First-principles data

MgHgSe2 (P2_1/m), neutral V_Mg defect, 32-atom host supercell, chemical potentials taken from the elemental phases
functional: PBEsol
defect formation energy: 4.02 eV